First-principles data

crystal  symmetry  case  method  remark  result
LN-type ZnTiO3  -  V(Zn), in the growth that favours it most  r2SCAN with HSE06 band edges  -  defect formation energy E^f for a mid-gap Fermi level 0.85 eV
Bi3SeS3(100) surface  P21/m  top layer Bi, then 2 S  r2SCAN+rVV10  -  half the trace of the surface stress tensor (tensile positive) -0.5 N/m
LaGaTiO5(110) surface  C2/c  top layer O, then LaGaO  r²SCAN  -  calculated surface bandgap E_g 3.09 eV
La2ScAlO6  P21/c  F on O's site, site 4e at 0.19 0.01 0.26, in the growth that favours it most  r2SCAN with HSE06 band edges  further charges may be stable  defect formation energy E^f for a mid-gap Fermi level -0.64 eV
MgCd2S3  Imm2  Cd(S), site 2b at 0 0.5 0.27  DD-RSH-CAM  -  transition level ε(3+/4+) measured from the VBM 0.79 eV; transition level ε(3+/4+) measured down from the CBM 2.72 eV; transition level ε(2+/3+) measured from the VBM 0.84 eV; transition level ε(2+/3+) measured down from the CBM 2.67 eV
SrSeO3  P21/c  Cl(O), site 4e at 0.35 -0.06 0.77  r2SCAN+rVV10 with HSE06 band edges  -  number of singly occupied orbitals in the +1 charge state 0.00; number of singly occupied orbitals in the 0 charge state 1; number of singly occupied orbitals in the -1 charge state 0.00
marcasite-type RuTe2  Pnnm  Te vacancy  r2SCAN with HSE06 band edges  further charges may be stable  transition level ε(2-/-) measured from the VBM 0.67 eV; transition level ε(2-/-) measured down from the CBM 0.40 eV
PtS  P42/m  Se(S), in the growth that favours it most  r2SCAN with HSE06 band edges  -  defect formation energy E^f for a mid-gap Fermi level 0.28 eV
Y3Ir2PdSn3  P-62m  (10-10) surface, ending in YPdSn over Sn  r²SCAN  -  vacuum work function 3.90 eV
GdFe0.75Ti0.25O3  Pnma  random substitutional alloy  r2SCAN+U  -  E_form -3.03 eV per atom
SrZrN2  R-3m  (10-17) surface, ending in half a plane of Sr over N, from the bulk band edges  r²SCAN  -  IP 2.40 eV
AgZrO(AsO4)  C2/c  (11-1) slab, top layer Ag, then O and, on the other side, top layer O, then Zr  r²SCAN  -  mean surface excess energy per unit area 0.87 J/m2; isotropic part of the mean tensile surface stress -0.2 N/m